Task: estimate the DFT-r2SCAN result for substitutional Pd on the Co site (PdCo) (site 4 of 7) in Co7NiCu4 (P3m1, trigonal) (4.76% Pd).
Answer: unit-cell edge length a 2.495 Å, length of lattice vector c 24.61 Å, average distance from the impurity site to the 12 nearest atoms 2.527 Å and relative change in mean atomic volume 1.435 %

Task: estimate the DFT-r2SCAN result for the (101) surface of Ta3WRu2 (P4/mmm) (12.0 Å film).
Answer: mean nearest-neighbor separation 2.645 Å, vertical distance between the film's topmost and bottommost nuclei 10.75 Å and shortest nearest-neighbor distance 2.496 Å

Task: estimate the DFT-r2SCAN result for a neutral Rh vacancy in TiRhCu4 (F-43m) (24-atom cell).
Answer: average nearest-neighbor outward relaxation at the defect site 0.021 Å and largest host-atom relaxation distance 0.113 Å

Task: estimate the DFT-r2SCAN result for MgYSc (P4/nmm, tetragonal).
Answer: average volume per atom 26.8 A^3/atom

Q: What does DFT-PBEsol give for the (100) surface of Bi2CuO4 (I4/mmm) (7.8 Å film)?
A: The surface formation energy is 0.67 J m⁻².

Task: estimate the DFT (LDA) result for a neutral Te vacancy (VTe) in Pt3S4Te2 (C2/m, monoclinic) (27-atom cell, from the pure elements) (remark: doubtful: it includes the strain energy of another functional's geometry).
Answer: formation enthalpy 2.01 eV

Task: estimate the optB88-vdW result for the RuIr4 (110) surface (I4/m, tetragonal) (17.1 Å film).
Answer: electron work function 5.15 eV

Q: What does DFT-PBEsol give for a neutral Pt vacancy (VPt) (next to 8 Pd and 4 Pt) in Pt3Pd4Au (C2/m, monoclinic) (32-atom cell)?
A: The mean density of states in a window of roughly ±0.4 eV centred on E_F is 1.467 states/eV per atom.